Simulation summary

Task: estimate the HSE06 on r2SCAN geometries result for a Zn atom (neighbours O at 1.90, 1.94, 1.95 and 2.03 Å; nearest metal Zn at 2.92 Å; 4.0 Å from the defect) at an O vacancy holding two H (charge +1; as two H on metals; the missing O was bonded to 1 In and 3 Zn; nearest metals In at 1.9 Å, Zn at 2.1 Å, Zn at 2.2 Å, Zn at 2.4 Å and In at 3.3 Å) in amorphous indium-zinc oxide (1:3 In:Zn) (remark: a learned potential made the glass; the structure isn't a minimum in HSE06; the isotropic part lacks core polarization; this form is never the stable one in HSE06).
Answer: ⁶⁷Zn Fermi contact coupling constant -11.9 MHz, ⁶⁷Zn HFC tensor principal value of least magnitude -8.6 MHz, ⁶⁷Zn hyperfine coupling A$_{yy}$ (intermediate-magnitude principal value) -13.0 MHz and largest-magnitude ⁶⁷Zn A-tensor principal component -14.2 MHz

Task: estimate the HSE06 on r2SCAN geometries result for a Zn atom (neighbours O at 1.94, 1.97, 2.02 and 2.06 Å; H at 1.81 Å; nearest metal Ga at 2.85 Å; 1.81 Å from the defect) at interstitial H (charge 0; as H on metal; nearest metals Zn at 1.8 Å, Zn at 1.9 Å, Ga at 2.5 Å, Zn at 2.8 Å and Ga at 3.2 Å) in amorphous InGaZnO4 (cooled at 3 K/ps) (remark: a learned potential made the glass; the structure isn't a minimum in HSE06; the isotropic part lacks core polarization; this form is never the stable one in HSE06).
Answer: ⁶⁷Zn Fermi contact coupling constant -72.5 MHz, ⁶⁷Zn HFC tensor principal value of least magnitude -59.3 MHz, ⁶⁷Zn hyperfine coupling A$_{yy}$ (intermediate-magnitude principal value) -70.9 MHz and largest-magnitude ⁶⁷Zn A-tensor principal component -87.4 MHz

Task: estimate the HSE06 on r2SCAN geometries result for a Zn atom (neighbours O at 2.00, 2.00, 2.02 and 2.36 Å; nearest metal Zn at 2.73 Å; 2.25 Å from the defect) with the most spin in its sphere at an O vacancy (charge +1; the missing O was bonded to 4 Zn; nearest metals Zn at 1.8 Å, Zn at 2.2 Å, Zn at 2.2 Å, Zn at 2.5 Å and Zn at 3.3 Å) in amorphous gallium-zinc oxide (1:2 Ga:Zn) (remark: not checked against measurements; a learned potential made the glass; it may ionize in a larger cell; the isotropic part lacks core polarization; this form is never the stable one in HSE06).
Answer: ⁶⁷Zn Fermi contact coupling constant 220 MHz, ⁶⁷Zn HFC tensor principal value of least magnitude 214 MHz, ⁶⁷Zn hyperfine coupling A$_{yy}$ (intermediate-magnitude principal value) 218 MHz and largest-magnitude ⁶⁷Zn A-tensor principal component 230 MHz

Task: estimate the r²SCAN result for a Zn atom (neighbours O at 2.02, 2.02, 2.02 and 2.02 Å; nearest metal Zn at 2.83 Å; 4.18 Å from the defect) at interstitial H (charge 0; as H on metal; nearest metals Zn at 1.8 Å, Zn at 1.9 Å, Zn at 2.9 Å, Zn at 2.9 Å and Ga at 3.2 Å) in amorphous In-Ga-Zn oxide (In:Ga:Zn = 1:1:4) (remark: a learned potential made the glass; the isotropic part lacks core polarization; this form is never the stable one in HSE06).
Answer: ⁶⁷Zn Fermi contact coupling constant -5.0 MHz, ⁶⁷Zn HFC tensor principal value of least magnitude -4.6 MHz, ⁶⁷Zn hyperfine coupling A$_{yy}$ (intermediate-magnitude principal value) -4.8 MHz and largest-magnitude ⁶⁷Zn A-tensor principal component -5.7 MHz

Q: What does r²SCAN give for a Zn atom (neighbours O at 1.93, 1.98 and 2.10 Å; nearest metal Ga at 2.84 Å; 1.86 Å from the defect) at an O vacancy (charge +1; the missing O was bonded to 2 Ga and 2 Zn; nearest metals Zn at 1.9 Å, Ga at 2.0 Å, Ga at 2.5 Å, Zn at 2.6 Å and Zn at 3.1 Å) in amorphous gallium-zinc oxide (1:1 Ga:Zn) (remark: not checked against measurements; a learned potential made the glass; the isotropic part lacks core polarization; this form is never the stable one in HSE06)?
A: The ⁶⁷Zn Fermi contact coupling constant is 247 MHz, the ⁶⁷Zn HFC tensor principal value of least magnitude is 236 MHz, the ⁶⁷Zn hyperfine coupling A$_{yy}$ (intermediate-magnitude principal value) is 238 MHz and the largest-magnitude ⁶⁷Zn A-tensor principal component is 266 MHz.

Task: estimate the r²SCAN result for a Zn atom (neighbours O at 1.97, 2.02, 2.02 and 2.22 Å; H at 1.67 Å; nearest metal Zn at 2.86 Å; 1.67 Å from the defect) at interstitial H (charge 0; as H on metal; nearest metals Zn at 1.7 Å, Zn at 1.7 Å, Zn at 2.6 Å, Zn at 2.8 Å and Zn at 2.9 Å) in amorphous indium-zinc oxide (1:5 In:Zn) (remark: a learned potential made the glass; the isotropic part lacks core polarization; this form is never the stable one in HSE06).
Answer: ⁶⁷Zn Fermi contact coupling constant -38.6 MHz, ⁶⁷Zn HFC tensor principal value of least magnitude -24.1 MHz, ⁶⁷Zn hyperfine coupling A$_{yy}$ (intermediate-magnitude principal value) -34.2 MHz and largest-magnitude ⁶⁷Zn A-tensor principal component -57.3 MHz

Q: What does LAK on r2SCAN geometries give for a Zn atom (neighbours O at 1.97, 1.97, 1.99 and 2.08 Å; nearest metal Zn at 3.09 Å; 4.59 Å from the defect) at an O vacancy (charge +1; the missing O was bonded to 2 Ga and 2 Zn; nearest metals Ga at 1.9 Å, Zn at 2.4 Å, Zn at 2.4 Å, Ga at 2.7 Å and Ga at 3.5 Å) in amorphous In-Ga-Zn oxide (In:Ga:Zn = 1:3:6) (remark: not checked against measurements; a learned potential made the glass; the isotropic part lacks core polarization; this form is never the stable one in HSE06)?
A: The ⁶⁷Zn Fermi contact coupling constant is 6.4 MHz, the ⁶⁷Zn HFC tensor principal value of least magnitude is 5.6 MHz, the ⁶⁷Zn hyperfine coupling A$_{yy}$ (intermediate-magnitude principal value) is 6.1 MHz and the largest-magnitude ⁶⁷Zn A-tensor principal component is 7.4 MHz.

Task: estimate the LAK on r2SCAN geometries result for a Zn atom (neighbours O at 1.88, 1.95, 1.97 and 2.08 Å; nearest metal Zn at 2.70 Å; 4.21 Å from the defect) at interstitial H (charge 0; as H on metal; nearest metals Zn at 1.8 Å, Zn at 1.8 Å, Zn at 2.6 Å, Zn at 2.7 Å and Zn at 3.1 Å) in amorphous gallium-zinc oxide (1:5 Ga:Zn) (remark: a learned potential made the glass; the structure isn't a minimum in HSE06; the isotropic part lacks core polarization; this form is never the stable one in HSE06).
Answer: ⁶⁷Zn Fermi contact coupling constant -8.4 MHz, ⁶⁷Zn HFC tensor principal value of least magnitude -5.6 MHz, ⁶⁷Zn hyperfine coupling A$_{yy}$ (intermediate-magnitude principal value) -9.4 MHz and largest-magnitude ⁶⁷Zn A-tensor principal component -10.2 MHz

Q: What does LAK on r2SCAN geometries give for a Zn atom (neighbours O at 1.95, 1.97, 1.99 and 2.10 Å; nearest metal Zn at 3.11 Å; 4.13 Å from the defect) at interstitial H (charge 0; as H on metal; nearest metals Zn at 1.8 Å, Ga at 2.4 Å, Ga at 2.6 Å, Ga at 3.1 Å and Ga at 3.3 Å) in amorphous indium gallium zinc oxide with an atomic ratio of In:Ga:Zn = 1:3:2 (remark: a learned potential made the glass; the isotropic part lacks core polarization; this form is never the stable one in HSE06)?
A: The ⁶⁷Zn Fermi contact coupling constant is -0.6 MHz, the ⁶⁷Zn HFC tensor principal value of least magnitude is -0.9 MHz, the ⁶⁷Zn hyperfine coupling A$_{yy}$ (intermediate-magnitude principal value) is 1.1 MHz and the largest-magnitude ⁶⁷Zn A-tensor principal component is -2.1 MHz.

Q: What does LAK on r2SCAN geometries give for a Zn atom (neighbours O at 1.94, 1.97, 2.00 and 2.14 Å; H at 1.97 Å; nearest metal Zn at 2.86 Å; 1.97 Å from the defect) at interstitial H (charge 0; as H on metal; nearest metals Zn at 1.8 Å, Zn at 2.0 Å, In at 2.2 Å, Zn at 3.1 Å and Zn at 3.1 Å) in amorphous In-Zn oxide (In:Zn = 1:2) (remark: a learned potential made the glass; the structure isn't a minimum in HSE06; the isotropic part lacks core polarization; this form is never the stable one in HSE06)?
A: The ⁶⁷Zn Fermi contact coupling constant is -27.0 MHz, the ⁶⁷Zn HFC tensor principal value of least magnitude is -22.7 MHz, the ⁶⁷Zn hyperfine coupling A$_{yy}$ (intermediate-magnitude principal value) is -25.3 MHz and the largest-magnitude ⁶⁷Zn A-tensor principal component is -32.9 MHz.

Q: What does r²SCAN give for a Zn atom (neighbours O at 1.95, 1.95, 1.96 and 1.97 Å; H at 1.94 Å; nearest metal Ga at 3.07 Å; 1.94 Å from the defect) at interstitial H (charge 0; as H on metal; nearest metals Zn at 1.9 Å, Ga at 2.7 Å, Ga at 3.0 Å, Ga at 3.2 Å and Zn at 3.4 Å) in amorphous indium gallium zinc oxide with an atomic ratio of In:Ga:Zn = 1:2:1 (remark: a learned potential made the glass; the structure isn't a minimum in HSE06; the isotropic part lacks core polarization; this form is never the stable one in HSE06)?
A: The ⁶⁷Zn Fermi contact coupling constant is -40.6 MHz, the ⁶⁷Zn HFC tensor principal value of least magnitude is -30.4 MHz, the ⁶⁷Zn hyperfine coupling A$_{yy}$ (intermediate-magnitude principal value) is -42.2 MHz and the largest-magnitude ⁶⁷Zn A-tensor principal component is -49.4 MHz.

Q: What does HSE06 on r2SCAN geometries give for a Zn atom (neighbours O at 1.94, 1.99, 2.07 and 2.08 Å; H at 1.86 Å; nearest metal Zn at 2.90 Å; 1.86 Å from the defect) at an O vacancy holding two H (charge +1; as two H on metals; the missing O was bonded to 1 Ga and 2 Zn; nearest metals Ga at 1.9 Å, Zn at 2.0 Å, Zn at 2.2 Å, Zn at 3.2 Å and Ga at 3.3 Å) in amorphous indium gallium zinc oxide with an atomic ratio of In:Ga:Zn = 1:1:2 (remark: a learned potential made the glass; the structure isn't a minimum in HSE06; the isotropic part lacks core polarization; this form is never the stable one in HSE06)?
A: The ⁶⁷Zn Fermi contact coupling constant is -35.1 MHz, the ⁶⁷Zn HFC tensor principal value of least magnitude is -23.2 MHz, the ⁶⁷Zn hyperfine coupling A$_{yy}$ (intermediate-magnitude principal value) is -38.8 MHz and the largest-magnitude ⁶⁷Zn A-tensor principal component is -43.2 MHz.